Calculated properties

r²SCAN predicts that BeZn4S4Te (R3m) (-3.6% uniaxial strain along [11-20]) has a strain-induced change in total energy of 8.062 meV/atom and a σ (uniaxial, tension positive) of -3.626 GPa.

mBEEF gives MgCdZn2S4 (P-42m) a volume per atom of 21.8 Å3/atom.

AM05 predicts that MgCd$_2$Zn$_2$O$_5$ (R3m, #160) (under biaxial strain of +1% in the (10$\bar{1}$0) plane) has a calculated energy band gap of 0.32 eV.

PET-OMat-S (machine-learned potential) gives IrSi$_2$ (Pnnm, #58) a volume per atom of 15.7 Å3/atom.

N12 predicts that RhTeS$_2$ (C2/m, #12) (under biaxial strain of +2.4% in the (001) plane) has a density of electronic states g(E) within roughly 0.2 eV on either side of the Fermi level of 0.335 states/eV per atom, a mean magnitude of the group velocity on the Fermi surface of 5.453 10⁵ m/s, a strain-induced change in total energy of 11.33 meV/atom and a ⟨σ$_∥$⟩ (tension positive) of 3.791 GPa.

HSE predicts that Zr$_4$MgSiC$_2$ (P$\bar{6}$m2, #187) (remark: doubtful: it includes the strain energy of another functional's geometry) has a ΔH$_f$ of -0.72 eV atom⁻¹.

HSE gives Nb$_2$C (diniobium carbide) (P$\bar{3}$m1, #164) ((10$\bar{1}$0)-plane biaxial strain: +2.4%, cell clamped out of plane) (remark: without LO-TO splitting) a highest-frequency Γ mode without LO–TO splitting of 630 cm⁻¹.

r²SCAN predicts that Ni$_2$In$_3$ (P$\bar{3}$m1, #164) ((11$\bar{2}$0)-plane biaxial strain: +2%, cell clamped out of plane) has a calculated energy band gap of 0.00 eV.

GGA-PBEsol gives K3P (P63/mmc) (+1.2% biaxial strain in the (0001) plane) a strain-induced change in total energy of 1.104 meV/atom and a ⟨σ$_∥$⟩ (tension positive) of 0.447 GPa.

PET-OMat-S (machine-learned potential) predicts that Hg$_7$S$_4$Se$_3$ (R3m, #160) has a volume per atom of 28.6 Å3/atom.

GGA-PBEsol gives NiCu$_2$Al (I4/mmm, #139) a lowest zone-centre optic mode frequency (negative when imaginary) of 165.1 cm⁻¹, a 300 K lattice-scattering resistivity in the basal plane of 6.023 micro-ohm cm, a phonon-limited resistivity along the c axis at 300 K of 6.452 micro-ohm cm, a λ$_e$-ph of 0.262 and a mean free path of electrons at 300 K of 12.86 nm.

GGA-PBEsol gives half-Heusler TiIrSb (F$\bar{4}$3m, #216) a m$_e$* of 0.63 m0.

GGA-PBEsol predicts that HfPd$_6$Zn (P4/mmm, #123) (under biaxial strain of -0.75% in the (001) plane) (remark: without LO-TO splitting) has a highest-frequency Γ mode without LO–TO splitting of 216 cm⁻¹.

OFR2 predicts that fluorite-type cobalt disilicide (Fm$\bar{3}$m, #225) ((001)-plane biaxial strain: +2%, cell clamped out of plane) has a density of electronic states g(E) within roughly 0.2 eV on either side of the Fermi level of 0.359 states/eV per atom, a mean magnitude of the group velocity on the Fermi surface of 7.211 10⁵ m/s, a strain-induced change in total energy of 11.86 meV/atom and a ⟨σ$_∥$⟩ (tension positive) of 7.719 GPa.

GGA-PBEsol gives Y2InS (R-3m) (on the lattice of Sc2InS) an out-of-plane (c-axis) ρλ product of 19.96 10⁻¹⁶ Ω m².

r²SCAN gives CuAu-ordered GaAlN$_2$ a lowest zone-centre optic mode frequency (negative when imaginary) of 258.7 cm⁻¹, a lattice thermal conductivity perpendicular to the c axis at 300 K of 161.6 W m-1 K-1 and an orientation-averaged phonon thermal conductivity at 300 K for isotopically pure material of 157.6 W m-1 K-1.

r²SCAN predicts that epsilon-Cu$_3$Sn (Pmmn, #59) (under biaxial strain of -0.8% in the (001) plane) has a lowest zone-centre optic mode frequency (negative when imaginary) of 89.76 cm⁻¹.

optB88-vdW predicts that CaCoRuGe$_2$ (I$\bar{4}$m2, #119) (remark: without LO-TO splitting) has a highest-frequency Γ mode without LO–TO splitting of 304 cm⁻¹.

revTPSS gives Cd$_4$SSe$_3$ (Pm, #6) ((001)-plane biaxial strain: +1.6%, cell clamped out of plane) a calculated energy band gap of 0.79 eV.

r²SCAN gives Ga$_3$GeCN$_3$ (Pm, #6) (at 3 GPa) a volume per atom of 11.3 Å3/atom.

GGA-PBEsol gives SrCa$_3$Cl$_4$Br$_4$ (Cm, #8) a m$_e$* of 0.44 m0.

r²SCAN gives Ga5Al2SbAs6 (R3m) a ΔH$_f$ of -0.45 eV atom⁻¹.

rVV10 predicts that V$_2$TiS$_5$Te (P3m1, #156) (remark: without LO-TO splitting) has a highest-frequency Γ mode without LO–TO splitting of 382 cm⁻¹.

PET-MAD-S 1.6 (machine-learned potential) predicts that YScCuAg (P4mm, #99) (remark: without LO-TO splitting) has a highest-frequency Γ mode without LO–TO splitting of 201 cm⁻¹.